PBE+D3(BJ) predicts that In2Sb2SeTe5 [Pm] has an E_f of -0.22 eV/atom.

MACE-MPA-0 (machine-learned potential) predicts that Hf2 Ni1 Si4 Zr1 [Pm] has an E_f of -0.61 eV/atom.

MACE-MPA-0 (machine-learned potential) predicts that Co2 Fe1 Pt1 [Pmm2] has an E_f of -0.05 eV/atom.

r2SCAN meta-GGA predicts that C2 Cu1 Zn7 [P4/mmm] (remark: doubtful: it includes the strain energy of another functional's geometry) has an E_f of 0.58 eV/atom.

r2SCAN meta-GGA predicts that Co2 Ni1 [Cm] has an E_f of -0.02 eV/atom.

DFT (PBE) predicts that Re2S3Se [P3m1] (remark: doubtful: it includes the strain energy of another functional's geometry) has an E_f of -0.22 eV/atom.

r2SCAN meta-GGA predicts that Ga3Al5N8 [P3m1] (P3m1 order with 38% unlike pairs) (remark: doubtful: it includes the strain energy of another functional's geometry) has an E_f of -1.30 eV/atom.

revTPSS predicts that Ag7 In1 O4 [C2/m] (remark: doubtful: it includes the strain energy of another functional's geometry) has an E_f of 0.00 eV/atom.

PBE+D3(BJ) gives As2 Ga3 In1 N2 [Amm2] an E_f of -0.05 eV/atom.

RPBE gives C2 Cd2 Co3 Ni3 [P-4m2] an E_f of 0.07 eV/atom.

DFT (PBE) gives S3 Se1 Sn4 Te4 [P3m1] (remark: doubtful: it includes the strain energy of another functional's geometry) an E_f of -0.15 eV/atom.

PET-OMat-S (machine-learned potential) predicts that PdAuSn6Bi2 [P2] has an E_f of -0.13 eV/atom.

DFT (PBE) gives Al1 In1 O3 [Cm] (remark: doubtful: it includes the strain energy of another functional's geometry) an E_f of -2.09 eV/atom.

r2SCAN+rVV10 predicts that Pd1 Te4 Ti1 [P2/m] (remark: doubtful: it includes the strain energy of another functional's geometry) has an E_f of -0.50 eV/atom.

r2SCAN+rVV10 gives Bi1 Sb1 Se1 Te2 [R3m] (remark: doubtful: it includes the strain energy of another functional's geometry) an E_f of -0.26 eV/atom.

DFT (PBE) predicts that C1 Hf1 Si1 Sn1 [P3m1] (remark: doubtful: it includes the strain energy of another functional's geometry) has an E_f of 0.42 eV/atom.